Relaxed structures from a DFT study of interstitial C at the coincidence interface of Al-terminated θ-CuAl2(001) with N-terminated WC-type TaN(0001)

They can include metastable forms and reference structures, such as a clean host or a free molecule. Learned potentials proposed many of the starting structures, and made any amorphous part.

A slab (Al70CCu35N60Ta45), relaxed in r2SCAN with the first 48 atoms held:
211
Lattice="6.0007 6.0007 0 -12.0015 6.0007 0 0 0 35.67" pbc="T T F"
Ta 0.441 1.294 13.439
Ta 2.414 3.296 13.401
Ta -6.003 5.741 13.444
Ta -8.792 6.501 13.379
Ta -3.972 7.672 13.428
Ta -4.737 10.483 13.443
Ta -2.379 2.1 13.466
Ta -5.167 2.895 13.484
Ta -0.363 4.107 13.478
Ta -3.17 4.881 13.535
Ta 4.445 5.267 13.467
Ta 1.62 6.073 13.479
Ta -1.151 6.881 13.515
Ta -6.811 8.509 13.485
Ta -2.006 9.705 13.464
N 0.851 2.896 14.829
N -1.916 3.66 14.823
N -4.884 4.519 14.79
N -7.643 5.353 14.808
N 0.045 5.705 14.819
N -10.351 6.089 14.806
N -2.757 6.54 14.824
N -5.588 7.357 14.766
N 2.057 7.645 14.844
N -8.462 8.091 14.787
N -3.585 9.213 14.848
N -1.157 0.886 14.882
N 2.834 4.846 14.869
N -6.291 10.122 14.871
N -0.752 8.518 15.038
Al -6.489 4.3 15.822
Al -5.239 8.851 15.843
Al -0.708 2.571 15.868
Al 3.184 6.413 15.864
Al -8.789 6.513 15.942
Al -2.411 8.03 15.896
Al -5.866 11.696 15.854
Al 2.431 3.262 15.98
Cu -4.394 6.072 15.993
Al 0.871 7.958 16.275
Cu -2.256 4.601 16.615
Al 0.235 5.35 16.665
Al -6.303 6.619 17.544
Al -4.516 4.263 17.617
Cu -1.063 0.654 17.703
Cu -2.762 2.56 17.84
Cu -3.429 9.233 17.809
Cu -8.434 8.206 17.868
N -1.25 0.968 6.515
N 0.751 2.969 6.51
N -2.046 3.766 6.535
N -4.841 4.563 6.534
N 2.753 4.971 6.513
N -7.643 5.363 6.508
N -0.045 5.766 6.534
N -10.449 6.167 6.499
N -2.842 6.563 6.536
N -5.645 7.365 6.512
N 1.955 7.767 6.533
N -8.447 8.169 6.498
N -0.841 8.562 6.533
N -3.644 9.365 6.512
N -6.45 10.17 6.506
Ta 0.403 1.316 7.564
Ta -2.394 2.114 7.592
Ta -5.192 2.912 7.6
Ta 2.405 3.318 7.561
Ta -0.393 4.114 7.589
Ta -3.191 4.912 7.605
Ta 4.405 5.317 7.573
Ta -5.994 5.714 7.578
Ta 1.607 6.115 7.591
Ta -8.796 6.516 7.553
Ta -1.191 6.912 7.602
Ta -3.994 7.715 7.578
Ta -6.795 8.516 7.566
Ta -1.992 9.714 7.578
Ta -4.796 10.516 7.564
N -1.177 0.893 9.141
N 0.822 2.896 9.135
N 2.827 4.899 9.139
N -7.568 5.285 9.136
N -10.377 6.09 9.124
N -5.57 7.291 9.14
N -8.372 8.095 9.124
N -3.567 9.287 9.14
N -6.373 10.092 9.134
N -1.975 3.694 9.162
N -4.768 4.488 9.163
N 0.027 5.695 9.161
N -2.765 6.486 9.165
N 2.027 7.694 9.161
N -0.768 8.487 9.162
Ta 0.423 1.292 10.541
Ta 2.426 3.294 10.534
Ta -8.775 6.49 10.524
Ta -6.774 8.494 10.546
Ta -4.773 10.489 10.542
Ta -2.374 2.093 10.57
Ta -5.172 2.892 10.581
Ta -0.375 4.094 10.568
Ta -3.172 4.889 10.588
Ta 4.429 5.293 10.554
Ta -5.972 5.692 10.555
Ta 1.628 6.094 10.569
Ta -1.17 6.891 10.585
Ta -3.97 7.686 10.554
Ta -1.968 9.687 10.557
N -1.175 0.89 11.993
N 0.82 2.891 11.978
N -1.98 3.698 12.025
N -4.778 4.498 12.026
N 2.835 4.899 11.992
N -7.58 5.293 11.98
N 0.025 5.701 12.019
N -10.387 6.095 11.968
N -2.763 6.479 12.026
N -5.59 7.309 11.982
N 2.022 7.699 12.018
N -8.379 8.103 11.964
N -0.774 8.499 12.023
N -3.571 9.29 11.986
N -6.373 10.095 11.997
Cu -10.681 7.268 17.701
Cu 2.17 6.398 18.091
Cu -0.38 3.383 18.157
Cu -6.934 3.866 18.214
Cu -3.789 6.683 18.247
Cu -6.066 9.097 18.208
Al -8.799 5.524 18.515
Al 3.874 4.603 18.922
Al -2.341 4.735 19.22
Al -1.684 7.649 19.215
Al -5.5 11.433 19.353
Al 0.296 5.638 19.51
Al 1.743 2.914 19.614
Al -4.421 2.504 19.704
Al -1.541 1.464 19.803
Al -5.568 5.43 19.814
Al -7.309 7.441 19.913
Al -4.359 8.593 19.933
Cu -0.542 3.562 20.599
Cu 2.416 6.317 20.624
Cu -9.57 6.595 20.58
Cu -6.528 3.34 20.682
Cu -3.499 6.402 20.729
Cu -6.482 9.537 20.749
Al 0.416 1.421 21.783
Al -7.592 5.42 21.825
Al 4.469 5.477 21.849
Al -2.688 2.513 21.915
Al -1.492 5.528 21.895
Al -2.538 8.481 21.942
Al -4.447 10.468 21.932
Al -4.513 4.365 22.011
Al 1.477 4.418 21.967
Al 0.417 7.386 21.978
Al -5.628 7.363 22.058
Al -8.596 8.53 22.05
Cu -0.592 3.475 22.985
Cu -6.551 3.461 23.145
Cu -3.529 6.442 23.137
Cu -9.534 6.445 23.187
Cu 2.423 6.413 23.165
Cu -6.527 9.496 23.271
Al -1.59 1.538 24.086
Al 1.37 2.457 24.117
Al -5.673 11.661 24.075
Al 3.325 4.314 24.227
Al -8.536 4.432 24.233
Al -2.604 4.387 24.2
Al -4.47 8.487 24.239
Al -4.583 2.492 24.304
Al 0.324 5.477 24.251
Al -1.545 7.468 24.296
Al -5.544 5.474 24.355
Al -7.474 7.395 24.374
Cu -0.518 3.413 25.477
Cu -3.503 6.465 25.598
Cu -6.593 3.428 25.663
Al 2.549 6.405 25.759
Al -9.7 6.273 25.93
Al -6.457 9.894 25.9
Cu -2.852 2.729 26.096
Al -0.405 1.053 26.34
Cu 1.652 2.644 26.528
Cu -5.49 7.668 26.474
Al -3.169 9.107 26.509
Cu 3.275 4.396 26.727
Al -7.1 5.648 26.66
Al -1.906 4.927 26.828
Cu 0.59 5.22 26.754
Cu -1.399 7.344 26.838
Cu -7.955 7.989 26.795
Al -4.583 4.407 26.876
Cu 1.059 7.774 27.198
Al -3.603 6.789 28.118
Al -0.124 3.269 28.234
Al -0.795 9.264 28.284
Al -5.183 9.512 28.338
C -0.643 1.23 28.357
Al 4.812 5.301 28.403
Al -2.576 1.925 28.539
Al -8.949 4.994 28.499
Al -10.67 6.964 28.579
Al 2.022 5.636 28.704
Al 2.933 3.048 28.836
Al -0.643 6.154 28.912
Al -6.646 7.346 28.878
Al -2.708 4.485 29.46
Al -5.336 5.15 29.463

A slab (Al70Cu35N60Ta45), relaxed in r2SCAN with the first 48 atoms held:
210
Lattice="6.0007 6.0007 0 -12.0015 6.0007 0 0 0 35.67" pbc="T T F"
Ta 0.441 1.294 13.439
Ta 2.414 3.296 13.401
Ta -6.003 5.741 13.444
Ta -8.792 6.501 13.379
Ta -3.972 7.672 13.428
Ta -4.737 10.483 13.443
Ta -2.379 2.1 13.466
Ta -5.167 2.895 13.484
Ta -0.363 4.107 13.478
Ta -3.17 4.881 13.535
Ta 4.445 5.267 13.467
Ta 1.62 6.073 13.479
Ta -1.151 6.881 13.515
Ta -6.811 8.509 13.485
Ta -2.006 9.705 13.464
N 0.851 2.896 14.829
N -1.916 3.66 14.823
N -4.884 4.519 14.79
N -7.643 5.353 14.808
N 0.045 5.705 14.819
N -10.351 6.089 14.806
N -2.757 6.54 14.824
N -5.588 7.357 14.766
N 2.057 7.645 14.844
N -8.462 8.091 14.787
N -3.585 9.213 14.848
N -1.157 0.886 14.882
N 2.834 4.846 14.869
N -6.291 10.122 14.871
N -0.752 8.518 15.038
Al -6.489 4.3 15.822
Al -5.239 8.851 15.843
Al -0.708 2.571 15.868
Al 3.184 6.413 15.864
Al -8.789 6.513 15.942
Al -2.411 8.03 15.896
Al -5.866 11.696 15.854
Al 2.431 3.262 15.98
Cu -4.394 6.072 15.993
Al 0.871 7.958 16.275
Cu -2.256 4.601 16.615
Al 0.235 5.35 16.665
Al -6.303 6.619 17.544
Al -4.516 4.263 17.617
Cu -1.063 0.654 17.703
Cu -2.762 2.56 17.84
Cu -3.429 9.233 17.809
Cu -8.434 8.206 17.868
N -1.25 0.968 6.515
N 0.751 2.969 6.51
N -2.046 3.766 6.535
N -4.841 4.563 6.535
N 2.753 4.971 6.513
N -7.643 5.363 6.508
N -0.045 5.766 6.534
N -10.449 6.167 6.499
N -2.842 6.563 6.536
N -5.645 7.365 6.512
N 1.956 7.767 6.533
N -8.447 8.169 6.498
N -0.841 8.562 6.533
N -3.644 9.365 6.512
N -6.45 10.17 6.506
Ta 0.403 1.316 7.564
Ta -2.394 2.114 7.592
Ta -5.192 2.912 7.6
Ta 2.405 3.318 7.561
Ta -0.393 4.114 7.589
Ta -3.191 4.912 7.605
Ta 4.405 5.317 7.573
Ta -5.994 5.714 7.578
Ta 1.607 6.115 7.591
Ta -8.796 6.516 7.553
Ta -1.191 6.912 7.603
Ta -3.994 7.715 7.578
Ta -6.795 8.516 7.566
Ta -1.993 9.714 7.578
Ta -4.796 10.516 7.564
N -1.177 0.893 9.141
N 0.822 2.896 9.135
N 2.827 4.899 9.14
N -7.568 5.285 9.136
N -10.377 6.09 9.124
N -5.571 7.291 9.14
N -8.372 8.095 9.125
N -3.567 9.287 9.14
N -6.373 10.092 9.134
N -1.975 3.694 9.162
N -4.768 4.488 9.163
N 0.027 5.695 9.161
N -2.766 6.486 9.165
N 2.027 7.694 9.161
N -0.768 8.487 9.162
Ta 0.423 1.292 10.542
Ta 2.426 3.295 10.535
Ta -8.775 6.49 10.525
Ta -6.774 8.494 10.546
Ta -4.773 10.489 10.542
Ta -2.374 2.093 10.571
Ta -5.172 2.892 10.581
Ta -0.375 4.093 10.568
Ta -3.172 4.889 10.588
Ta 4.429 5.293 10.554
Ta -5.972 5.692 10.555
Ta 1.628 6.094 10.569
Ta -1.17 6.891 10.585
Ta -3.97 7.686 10.554
Ta -1.968 9.687 10.557
N -1.175 0.89 11.993
N 0.82 2.891 11.978
N -1.98 3.698 12.025
N -4.778 4.498 12.026
N 2.835 4.899 11.992
N -7.58 5.293 11.98
N 0.025 5.701 12.019
N -10.387 6.095 11.968
N -2.763 6.479 12.026
N -5.59 7.309 11.982
N 2.022 7.7 12.018
N -8.379 8.103 11.964
N -0.774 8.499 12.023
N -3.571 9.29 11.986
N -6.373 10.096 11.997
Cu -10.681 7.271 17.724
Cu 2.156 6.401 18.083
Cu -0.386 3.383 18.165
Cu -6.933 3.86 18.217
Cu -3.795 6.679 18.25
Cu -6.064 9.099 18.196
Al -8.794 5.523 18.519
Al 3.867 4.607 18.902
Al -2.344 4.729 19.227
Al -1.692 7.647 19.218
Al -5.502 11.427 19.339
Al 0.285 5.636 19.512
Al 1.732 2.93 19.619
Al -4.429 2.523 19.703
Al -1.503 1.475 19.809
Al -5.575 5.436 19.814
Al -7.32 7.439 19.913
Al -4.366 8.591 19.929
Cu -0.543 3.565 20.625
Cu 2.412 6.334 20.593
Cu -9.593 6.6 20.582
Cu -6.543 3.349 20.681
Cu -3.497 6.396 20.724
Cu -6.493 9.543 20.712
Al -7.616 5.431 21.82
Al 4.481 5.498 21.799
Al 0.426 1.448 21.864
Al -2.682 2.54 21.906
Al -1.504 5.514 21.918
Al -2.564 8.485 21.94
Al -4.479 10.471 21.938
Al -4.529 4.366 22.018
Al 1.456 4.43 21.965
Al -5.646 7.358 22.04
Al 0.386 7.392 21.956
Al -8.628 8.523 22.043
Cu -0.573 3.465 23.034
Cu -6.573 3.456 23.133
Cu -3.557 6.442 23.129
Cu 2.387 6.453 23.113
Cu -9.583 6.455 23.196
Cu -6.551 9.479 23.218
Al -1.619 1.517 24.065
Al 3.326 4.402 24.07
Al -5.737 11.63 24.107
Al -8.567 4.429 24.2
Al -2.638 4.357 24.193
Al 0.312 5.464 24.243
Al -4.523 8.493 24.237
Al -4.625 2.449 24.328
Al 1.452 2.47 24.327
Al -7.527 7.362 24.332
Al -1.581 7.46 24.296
Al -5.576 5.467 24.367
Cu -0.545 3.381 25.539
Cu -6.622 3.412 25.635
Cu -3.576 6.488 25.578
Al 2.528 6.349 25.816
Al -6.695 9.805 25.871
Cu -2.875 2.699 26.118
Al -9.92 5.969 26.061
Al -0.741 0.962 26.424
Cu -5.701 7.578 26.351
Cu 2.823 4.075 26.471
Al -3.155 9.162 26.487
Cu 0.452 5.315 26.731
Al -7.229 5.561 26.669
Cu -8.223 7.807 26.721
Cu 1.318 2.207 26.834
Al -2.003 4.982 26.777
Cu -1.476 7.361 26.829
Al -4.646 4.402 26.878
Cu 0.976 7.802 27.139
Al -3.767 6.882 28.061
Al -5.242 9.559 28.21
Al -0.358 3.344 28.258
Al 4.513 5.138 28.254
Al -0.849 9.237 28.301
Al -2.684 1.798 28.472
Al -8.983 4.997 28.639
Al 1.887 5.47 28.72
Al -11.233 6.582 28.673
Al 2.775 2.895 28.802
Al -6.803 7.447 28.809
Al -0.762 6.159 28.907
Al -2.899 4.461 29.346
Al -5.498 5.237 29.398

A slab (Al70CCu35N60Ta45), relaxed in r2SCAN with the first 48 atoms held:
211
Lattice="6.0007 6.0007 0 -12.0015 6.0007 0 0 0 35.67" pbc="T T F"
Ta 0.441 1.294 13.439
Ta 2.414 3.296 13.401
Ta -6.003 5.741 13.444
Ta -8.792 6.501 13.379
Ta -3.972 7.672 13.428
Ta -4.737 10.483 13.443
Ta -2.379 2.1 13.466
Ta -5.167 2.895 13.484
Ta -0.363 4.107 13.478
Ta -3.17 4.881 13.535
Ta 4.445 5.267 13.467
Ta 1.62 6.073 13.479
Ta -1.151 6.881 13.515
Ta -6.811 8.509 13.485
Ta -2.006 9.705 13.464
N 0.851 2.896 14.829
N -1.916 3.66 14.823
N -4.884 4.519 14.79
N -7.643 5.353 14.808
N 0.045 5.705 14.819
N -10.351 6.089 14.806
N -2.757 6.54 14.824
N -5.588 7.357 14.766
N 2.057 7.645 14.844
N -8.462 8.091 14.787
N -3.585 9.213 14.848
N -1.157 0.886 14.882
N 2.834 4.846 14.869
N -6.291 10.122 14.871
N -0.752 8.518 15.038
Al -6.489 4.3 15.822
Al -5.239 8.851 15.843
Al -0.708 2.571 15.868
Al 3.184 6.413 15.864
Al -8.789 6.513 15.942
Al -2.411 8.03 15.896
Al -5.866 11.696 15.854
Al 2.431 3.262 15.98
Cu -4.394 6.072 15.993
Al 0.871 7.958 16.275
Cu -2.256 4.601 16.615
Al 0.235 5.35 16.665
Al -6.303 6.619 17.544
Al -4.516 4.263 17.617
Cu -1.063 0.654 17.703
Cu -2.762 2.56 17.84
Cu -3.429 9.233 17.809
Cu -8.434 8.206 17.868
C -3.592 3.315 6.077
N -3.94 1.993 6.331
N -2.271 3.662 6.332
N -4.561 4.283 6.297
N -1.221 0.94 6.521
N 0.729 2.944 6.488
N 2.779 4.992 6.491
N -7.564 5.315 6.498
N -0.042 5.765 6.493
N -10.404 6.139 6.497
N -2.826 6.519 6.545
N -5.596 7.287 6.503
N -8.448 8.169 6.519
N -0.797 8.547 6.543
N -3.618 9.34 6.494
N -6.421 10.125 6.504
Ta 0.423 1.318 7.544
Ta 2.362 3.36 7.536
Ta -0.424 4.134 7.591
Ta 4.4 5.297 7.552
Ta -5.947 5.666 7.613
Ta 1.587 6.144 7.591
Ta -8.745 6.498 7.555
Ta -1.177 6.897 7.594
Ta -3.998 7.715 7.553
Ta -6.78 8.466 7.564
Ta -1.994 9.717 7.553
Ta -4.796 10.515 7.554
Ta -2.324 2.043 7.68
Ta -5.271 2.886 7.698
Ta -3.165 4.991 7.702
N -1.175 0.89 9.146
N 0.818 2.907 9.122
N -1.979 3.7 9.148
N 2.816 4.902 9.126
N -7.563 5.302 9.125
N 0.035 5.687 9.144
N -10.374 6.09 9.113
N -5.587 7.285 9.129
N 2.019 7.698 9.147
N -8.365 8.088 9.128
N -3.573 9.292 9.131
N -6.373 10.089 9.121
N -4.777 4.497 9.159
N -2.767 6.497 9.193
N -0.78 8.489 9.189
Ta 0.427 1.291 10.537
Ta 2.428 3.293 10.524
Ta -8.775 6.492 10.523
Ta -6.775 8.494 10.544
Ta -4.774 10.49 10.537
Ta -2.374 2.092 10.577
Ta -5.172 2.893 10.592
Ta -0.373 4.092 10.56
Ta -3.173 4.889 10.6
Ta 4.429 5.289 10.55
Ta -5.974 5.694 10.556
Ta 1.63 6.093 10.561
Ta -1.169 6.89 10.592
Ta -3.973 7.689 10.553
Ta -1.972 9.69 10.556
N -1.173 0.888 11.989
N 0.82 2.891 11.973
N -1.979 3.697 12.026
N -4.779 4.499 12.031
N 2.834 4.899 11.986
N -7.579 5.294 11.979
N 0.027 5.698 12.015
N -10.388 6.095 11.966
N -2.764 6.482 12.026
N -5.591 7.309 11.981
N 2.022 7.698 12.019
N -8.379 8.103 11.963
N -0.777 8.499 12.023
N -3.572 9.291 11.983
N -6.374 10.096 11.994
Cu -10.682 7.284 17.732
Cu 2.154 6.4 18.084
Cu -0.391 3.39 18.165
Cu -6.929 3.858 18.214
Cu -3.799 6.684 18.246
Cu -6.063 9.099 18.195
Al -8.783 5.523 18.518
Al 3.877 4.614 18.898
Al -2.347 4.729 19.225
Al -1.693 7.647 19.212
Al -5.493 11.423 19.323
Al 0.28 5.649 19.524
Al 1.73 2.967 19.608
Al -4.435 2.515 19.695
Al -1.492 1.472 19.81
Al -5.579 5.438 19.807
Al -7.309 7.45 19.907
Al -4.368 8.601 19.929
Cu -0.543 3.568 20.627
Cu 2.419 6.337 20.594
Cu -9.594 6.628 20.551
Cu -6.544 3.354 20.675
Cu -3.5 6.403 20.708
Cu -6.494 9.554 20.72
Al -7.619 5.44 21.804
Al 4.484 5.505 21.821
Al 0.419 1.457 21.863
Al -2.677 2.54 21.907
Al -1.504 5.526 21.904
Al -2.568 8.495 21.926
Al -4.483 10.478 21.931
Al -4.525 4.369 22.01
Al 1.465 4.439 21.975
Al -5.652 7.374 22.037
Al 0.391 7.396 21.955
Al -8.623 8.561 22.028
Cu -0.571 3.475 23.03
Cu -6.59 3.465 23.118
Cu -9.59 6.477 23.125
Cu -3.555 6.462 23.103
Cu 2.393 6.457 23.116
Cu -6.54 9.477 23.237
Al -1.611 1.517 24.065
Al 3.378 4.42 24.121
Al -5.714 11.628 24.134
Al -2.644 4.37 24.178
Al -8.617 4.471 24.194
Al 0.32 5.477 24.227
Al -4.519 8.503 24.246
Al -4.621 2.456 24.335
Al 1.478 2.47 24.333
Al -5.606 5.491 24.3
Al -7.59 7.395 24.325
Al -1.578 7.452 24.286
Cu -0.541 3.415 25.509
Cu -3.575 6.527 25.547
Cu -6.65 3.401 25.588
Al 2.523 6.359 25.826
Al -6.579 9.739 25.984
Cu -2.827 2.709 26.162
Al -10.068 5.917 26.234
Cu -5.776 7.363 26.267
Al -0.767 0.955 26.423
Cu 2.844 4.082 26.495
Al -3.169 9.184 26.485
Al -7.38 5.496 26.58
Al -4.677 4.487 26.734
Al -2.025 5.038 26.72
Cu 0.416 5.382 26.715
Cu -8.278 7.776 26.743
Cu 1.278 2.253 26.827
Cu -1.477 7.399 26.867
Cu 0.982 7.888 27.047
Al -3.722 6.947 28.062
Al -0.506 3.37 28.168
Al -0.768 9.302 28.242
Al 4.543 5.065 28.305
Al -4.783 10.228 28.372
Al -2.696 1.701 28.51
Al -6.544 8.224 28.59
Al 1.841 5.461 28.713
Al 0.562 0.87 28.803
Al 2.719 2.915 28.837
Al -0.845 6.093 28.93
Al -8.687 6.201 28.868
Al -5.855 5.635 29.049
Al -3.157 4.342 29.148

A slab (Al70CCu35N60Ta45), relaxed in r2SCAN with the first 48 atoms held:
211
Lattice="6.0007 6.0007 0 -12.0015 6.0007 0 0 0 35.67" pbc="T T F"
Ta 0.441 1.294 13.439
Ta 2.414 3.296 13.401
Ta -6.003 5.741 13.444
Ta -8.792 6.501 13.379
Ta -3.972 7.672 13.428
Ta -4.737 10.483 13.443
Ta -2.379 2.1 13.466
Ta -5.167 2.895 13.484
Ta -0.363 4.107 13.478
Ta -3.17 4.881 13.535
Ta 4.445 5.267 13.467
Ta 1.62 6.073 13.479
Ta -1.151 6.881 13.515
Ta -6.811 8.509 13.485
Ta -2.006 9.705 13.464
N 0.851 2.896 14.829
N -1.916 3.66 14.823
N -4.884 4.519 14.79
N -7.643 5.353 14.808
N 0.045 5.705 14.819
N -10.351 6.089 14.806
N -2.757 6.54 14.824
N -5.588 7.357 14.766
N 2.057 7.645 14.844
N -8.462 8.091 14.787
N -3.585 9.213 14.848
N -1.157 0.886 14.882
N 2.834 4.846 14.869
N -6.291 10.122 14.871
N -0.752 8.518 15.038
Al -6.489 4.3 15.822
Al -5.239 8.851 15.843
Al -0.708 2.571 15.868
Al 3.184 6.413 15.864
Al -8.789 6.513 15.942
Al -2.411 8.03 15.896
Al -5.866 11.696 15.854
Al 2.431 3.262 15.98
Cu -4.394 6.072 15.993
Al 0.871 7.958 16.275
Cu -2.256 4.601 16.615
Al 0.235 5.35 16.665
Al -6.303 6.619 17.544
Al -4.516 4.263 17.617
Cu -1.063 0.654 17.703
Cu -2.762 2.56 17.84
Cu -3.429 9.233 17.809
Cu -8.434 8.206 17.868
N -1.25 0.968 6.515
N 0.751 2.969 6.51
N -2.046 3.766 6.535
N -4.841 4.563 6.535
N 2.753 4.971 6.513
N -7.643 5.362 6.508
N -0.045 5.766 6.534
N -10.449 6.167 6.498
N -2.842 6.562 6.536
N -5.645 7.365 6.512
N 1.956 7.767 6.533
N -8.447 8.169 6.498
N -0.841 8.562 6.533
N -3.644 9.365 6.512
N -6.45 10.17 6.506
Ta 0.403 1.316 7.564
Ta -2.394 2.114 7.592
Ta -5.192 2.912 7.6
Ta 2.405 3.317 7.561
Ta -0.393 4.114 7.589
Ta -3.191 4.912 7.605
Ta 4.405 5.317 7.573
Ta -5.994 5.714 7.578
Ta 1.607 6.115 7.591
Ta -8.796 6.516 7.553
Ta -1.191 6.912 7.602
Ta -3.994 7.715 7.578
Ta -6.795 8.516 7.566
Ta -1.993 9.714 7.578
Ta -4.796 10.516 7.564
N -1.177 0.893 9.141
N 0.822 2.896 9.135
N 2.827 4.899 9.139
N -7.568 5.285 9.136
N -10.377 6.09 9.124
N -5.571 7.291 9.14
N -8.372 8.095 9.124
N -3.567 9.287 9.14
N -6.373 10.092 9.133
N -1.975 3.694 9.162
N -4.768 4.488 9.163
N 0.028 5.695 9.161
N -2.765 6.486 9.165
N 2.027 7.694 9.161
N -0.768 8.487 9.161
Ta 0.423 1.292 10.541
Ta 2.426 3.294 10.534
Ta -8.775 6.49 10.524
Ta -6.774 8.494 10.546
Ta -4.773 10.489 10.542
Ta -2.374 2.093 10.57
Ta -5.172 2.892 10.581
Ta -0.375 4.093 10.568
Ta -3.172 4.889 10.588
Ta 4.429 5.293 10.554
Ta -5.972 5.692 10.555
Ta 1.628 6.094 10.569
Ta -1.17 6.891 10.585
Ta -3.97 7.686 10.554
Ta -1.968 9.687 10.557
N -1.175 0.89 11.993
N 0.82 2.891 11.978
N -1.98 3.698 12.025
N -4.779 4.498 12.026
N 2.835 4.899 11.992
N -7.58 5.293 11.98
N 0.025 5.701 12.019
N -10.387 6.095 11.968
N -2.764 6.479 12.026
N -5.59 7.309 11.982
N 2.022 7.7 12.018
N -8.379 8.103 11.964
N -0.774 8.499 12.023
N -3.571 9.29 11.986
N -6.373 10.095 11.997
Cu -10.686 7.281 17.69
Cu 2.183 6.391 18.091
Cu -0.367 3.369 18.162
Cu -6.94 3.869 18.214
Cu -3.785 6.684 18.238
Cu -6.064 9.106 18.206
Al -8.806 5.531 18.54
Al 3.868 4.596 18.937
Al -2.322 4.727 19.21
Al -1.668 7.633 19.194
Al -5.501 11.433 19.359
Al 0.321 5.617 19.515
Al 1.748 2.863 19.649
Al -4.414 2.499 19.695
Al -1.501 1.46 19.811
Al -5.584 5.436 19.809
Al -7.346 7.447 19.921
Al -4.359 8.6 19.935
Cu -0.519 3.551 20.617
Cu 2.433 6.324 20.616
Cu -9.583 6.561 20.642
Cu -6.519 3.333 20.666
Cu -3.494 6.391 20.69
Cu -6.488 9.534 20.753
Al 0.415 1.429 21.846
Al -7.612 5.411 21.799
Al 4.473 5.475 21.842
Al -2.675 2.532 21.906
Al -1.49 5.521 21.872
Al -2.538 8.479 21.91
Al -4.508 4.359 21.995
Al 1.504 4.413 21.974
Al -5.648 7.345 22.016
Al 0.423 7.388 21.959
Al -4.473 10.451 21.984
Al -8.614 8.51 22.113
Cu -0.572 3.488 23.012
Cu -6.553 3.464 23.122
Cu -3.536 6.429 23.086
Cu 2.429 6.424 23.146
Cu -9.601 6.435 23.253
Cu -6.52 9.465 23.278
Al -1.631 1.587 24.1
Al -5.807 11.683 24.1
Al -8.54 4.437 24.185
Al -2.611 4.411 24.189
Al 0.33 5.52 24.181
Al -4.476 8.449 24.177
Al -4.609 2.482 24.316
Al 1.388 2.481 24.253
Al 3.412 4.37 24.256
Al -5.59 5.48 24.32
Al -1.582 7.481 24.28
Al -7.551 7.393 24.399
Cu -0.529 3.556 25.517
Cu -3.539 6.499 25.53
Cu -6.667 3.43 25.628
Al 2.515 6.405 25.804
Al -9.889 6.266 26.003
Al -6.387 9.729 26.036
Cu -2.835 2.756 26.073
Cu -5.705 7.305 26.255
Al -0.679 1.234 26.472
Al -3.267 9.173 26.474
Cu 1.447 2.565 26.738
Cu 3.254 4.324 26.742
Al -7.34 5.538 26.678
Cu 0.35 5.553 26.673
C -4.675 10.564 26.664
Al -4.678 4.467 26.835
Cu -1.547 7.439 26.839
Al -2.05 5.013 26.855
Cu -8.111 7.917 26.868
Cu 0.992 7.935 27.106
Al -3.756 6.881 28.032
Al -0.184 3.709 28.35
Al -0.83 9.279 28.287
Al -2.67 2.163 28.522
Al 4.566 5.59 28.466
Al 1.905 5.772 28.585
Al -4.852 10.554 28.636
Al -6.296 8.157 28.666
Al 0.658 1.247 28.862
Al 2.754 3.108 28.882
Al -8.603 6.408 28.96
Al -0.813 6.351 28.959
Al -5.809 5.536 29.199
Al -3.059 4.652 29.434
